Simulation summary

PET-MAD-S 1.6 (machine-learned potential) predicts that TaNbVSi6 in P2 (remark: without LO-TO splitting) has a maximum zone-center phonon frequency (no LO-TO splitting) of 421 cm-1.